| compound | symmetry | case | method | remark | result |
|---|---|---|---|---|---|
| CaCu$_4$Ga | No. 187 | - | r2SCAN | - | net magnetization 0.00 μ_B/atom |
| Ba$_3$CaBr$_8$ | No. 215 | - | r2SCAN, of the electrons alone | - | n$_{max}$ − n$_{min}$ 0.000; real part of the refractive index 1.773 |
| Ga$_2$IBr | No. 8 | - | r2SCAN+D4 | - | mass density 4.15 g/cc |
| WAl$_3$B$_8$ | No. 65 | - | r2SCAN | - | V/N 8.5 Å^3/atom |
| Ba$_2$BiSbI$_2$ | No. 115 | - | PBE+D3 | - | V/N 37.1 Å^3/atom |
| La$_3$CuBr$_3$ | No. 221 | - | r2SCAN+rVV10 | - | formation energy -1.35 eV per atom |
| MgIn$_2$Se$_4$ | No. 82 | - | r2SCAN | - | V/N 28.9 Å^3/atom |
| Zr$_2$GaAl$_5$ | No. 71 | - | PBEsol | - | electron-phonon resistivity at 300 K 10.8 uOhm cm |
| ErGa | No. 63 | - | r2SCAN | 4f levels left out | theoretical bandgap energy 0.00 eV |
| LiMgN | R-3m | gap: HSE06, wavelength: 589, thickness: 500 | r2SCAN | - | theoretical Kane energy at the minimum direct band gap 0.41 eV |
| NiSiSe | Pca21 | - | r2SCAN | - | static dielectric constant κ 31.0 |
| CuCdSi$_3$As$_5$ | No. 1 | - | HSE06 | - | net magnetization 0.00 μ_B/atom |